{"formula": "La3Mg3Ni2Au", "sg": "P-62m", "case": "compare: mixture", "xc": "LDA", "theoretical E_g (LDA) [eV]": 0.00}
{"formula": "monoclinic V2Au6AlC", "sg": "P2/m", "case": "compare: mixture", "xc": "LDA", "theoretical E_g (LDA) [eV]": 0.00}